Q: What does PBEsol on r2SCAN geometries give for the model's 51 O atoms bonded to three Hf in the monoclinic HfO2(001) in a stack of monoclinic HfO2(001) slab confined between the (001) faces of two TaC electrodes (remark: atoms' shifts narrowly missed their lab check; one small model of the interface; the shift's zero is unsure by a few tenths of an eV)?
A: The mean initial-state O 1s binding energy relative to its average 3 to 5.5 Å from the metal electrode in (001)-oriented monoclinic HfO2 is -0.06 eV, the lowest initial-state ΔE_B(O 1s) w.r.t. the mean E_B of sites 3–5.5 Å from the metal in monoclinic HfO2(001) is -0.65 eV and the highest initial-state ΔE_B(O 1s) relative to the mean E_B between 3 and 5.5 Å from the metal in monoclinic HfO2(001) is 0.28 eV.

Q: What does r²SCAN give for the 11 non-hydroxyl O atoms (those within 4 Å of the defect) at interstitial H (charge -1; as a hydroxyl; nearest metals Ga at 2.5 Å, In at 2.6 Å, Zn at 2.8 Å, In at 3.0 Å and In at 3.1 Å) in low-density amorphous InGaZnO4 (5.24 g/cm³) (remark: not checked against measurements; a learned potential made the glass; metals trap two of the electrons, and in HSE06 such forms are almost never as stable as charge +1; without the cell's charged background, about 0.2 eV higher per unit of positive charge)?
A: The initial-state ⟨E_B(defect) − E_B(no defect)⟩ for the O 1s level of the same atoms is 0.07 eV.